Computed values

Task: estimate the r2SCAN+rVV10 result for Nb(110) on Sn-ended Zr2SnC(0001) (211 MAX structure).
Answer: interfacial cleavage energy 3.32 J/m², min(W_sep, 2γ_metal) 3.32 J/m², contact angle 70.2 degrees and film–substrate separation 2.38 Å

Q: What does r2SCAN+rVV10 give for a film of rhombohedral LaAlO3(10-14) on orthorhombic La3TaO7(001)?
A: The work of separation (WoS) is 1.90 J/m² and the smallest cross-interface atomic separation is 1.87 Å.